Computed values

Formula  Space group  System  Functional  Remark  Result
GeBi2Te4  -  sheet, +2% biaxial strain in its plane  DFT (r2SCAN)  doubtful  VBM depth below vacuum 4.88 eV
Mn2Fe2Co  Cm  +2.4% biaxial strain in the (001) plane  DFT (PBEsol)  doubtful  a 8.261 angstrom; lattice constant b 2.473 angstrom; unit-cell edge length c 5.969 angstrom; volumetric mass density 8.889 g/cm3; mean nearest-neighbour distance 2.423 angstrom; minimum first-shell distance around Fe 2.417 angstrom
Cd2Sn2SSe3  R3m  -  PET-MAD-S 1.6 (machine-learned potential)  -  polycrystalline shear modulus in the Voigt-Reuss-Hill approximation 24.12 GPa; isotropic Young's modulus in the Voigt–Reuss–Hill (VRH) scheme 63.75 GPa; c11 90.12 GPa; c12 45.01 GPa; c13 44.54 GPa; c33 87.13 GPa
TaNbV2N4  Pm  +1.5% uniaxial strain along [100]  DFT-LDA  -  N(E) within ~0.4 eV of E_F 0.178 states/eV per atom
ZrSi2GeO8  P-1  at 12 GPa  r²SCANh  -  calculated smallest valence-to-conduction band gap at the same k-point 4.402 eV
Ti3AlN4  Pm-3m  -  DFT (PBE)  -  N(E) within ~0.2 eV of E_F 0.386 states/eV per atom
BaSrCoNiO5  Pmmm  at 8 GPa  PBE+U  -  atomic volume 12.3 A^3/atom
HgCuC2O6  R-3  -  MACE-MPA-0 (machine-learned potential)  -  wavenumber of the lowest-lying optical phonon at the Brillouin zone centre (negative if imaginary) 84.74 cm-1
Mg3Cd3Zn2O8  Pmm2  +3% biaxial strain in the (001) plane  LAK  -  calculated smallest valence-to-conduction band gap at the same k-point 1.775 eV
SrGe6N8  Imm2  -  DFT (r2SCAN)  -  m_h* (harmonic average over directions) 1.351 m_e
TaWS4  P-6m2  -  DFT (r2SCAN)  -  N(E) within ~0.2 eV of E_F 0.381 states/eV per atom
Sc3In2Al3N8  C2/m  C2/m order with 33% unlike pairs  DFT-LDA  doubtful: it includes the strain energy of another functional's geometry  formation energy from the elements -1.38 eV/atom
ordered Hf0.5Zr0.5O2  Pc  -  GW (G0W0 from PBEsol)  -  calculated E_g 5.68 eV
MgSnO3  R-3  R-3 order with 38% unlike pairs  rigid-ion Morse (force field)  -  atomic volume 11.4 A^3/atom
CoPtGeSi  P21  -  PET-OMat-S (machine-learned potential)  without LO-TO splitting  highest-frequency Γ mode without LO–TO splitting 375 cm-1
La2OSe2  P21/c  -  PET-MAD-S 1.6 (machine-learned potential)  -  atomic volume 24.6 A^3/atom
In2GaScP4  P3m1  -  MACE-MPA-0+D3(BJ) (machine-learned potential)  -  formation energy from the elements -0.38 eV/atom
Al4Te2SeS  Pm  +0.5% biaxial strain in the (100) plane  DFT (PBE)  -  a 6.121 angstrom; lattice constant b 3.997 angstrom; unit-cell edge length c 9.571 angstrom; volumetric mass density 3.363 g/cm3; mean nearest-neighbour distance 2.503 angstrom; minimum first-shell distance around Al 2.342 angstrom
WMoS3Te  P3m1  -  GW (G0W0 from LDA)  -  calculated E_g 0.99 eV
ScAl2InO6  R3  -  DFT (PBE)  -  calculated E_g 3.35 eV
PtNiCu2Al4  Pmmm  -  DFT (r2SCAN)  -  atomic volume 13.1 A^3/atom
ordered CdS0.6Se0.4  R3m  -  MACE-MPA-0 (machine-learned potential)  -  formation energy from the elements -0.63 eV/atom
GaAlPSb  R3m  -  DFT (PBE)  -  bulk modulus K 60 GPa
Ti3CN2  C2/m  -  DFT (PBEsol)  -  minimum first-shell distance around C 2.101 angstrom; longest C–neighbour distance in the first coordination sphere 2.128 angstrom
MgSc2PbO6  Imm2  -  DFT (r2SCAN)  -  formation energy from the elements -2.71 eV/atom
Ta3Ge4Si2  C222  +2% uniaxial strain along [001]  DFT (r2SCAN)  -  longest Ta–neighbour distance in the first coordination sphere 2.888 angstrom; mean strain normal to the load axis -0.369 %
Re3S4Cl  P-1  +3% biaxial strain in the (001) plane  PBE+D3(BJ)  -  atomic volume 20.8 A^3/atom
trirutile Ta2VO6  -  -  PBE+U  -  formation energy from the elements -3.13 eV/atom
HfMo2N3  C2/m  C2/m order with 33% unlike pairs  DFT (PBE)  doubtful: it includes the strain energy of another functional's geometry  formation energy from the elements -0.79 eV/atom
PdCuNiSn  F-43m  at 5 GPa  MS2  -  N(E) within ~0.2 eV of E_F 0.479 states/eV per atom; mean Fermi velocity ⟨v_F⟩ 7.302 10⁵ m/s
BaSrTi2Se6  P4/mmm  at 2 GPa  revPBE  doubtful  N(E) within ~0.2 eV of E_F 0.316 states/eV per atom
W2MoO9  Cmmm  -  DFT (PBEsol)  -  calculated smallest valence-to-conduction band gap at the same k-point 0.964 eV